Computed values

substitutional Ta at a site 5.2 Å below the Mo(111) surface was studied in rev-vdW-DF2, where its perpendicular height of tantalum measured from the outermost atoms of the clean surface equals -5.17 Å, its Ta offset from the lattice site equals 0.03 Å, its shortest Ta–Mo distance equals 2.67 Å, its net Bader charge of Ta equals 0.51 e and its maximum displacement of the host atoms equals 0.04 Å.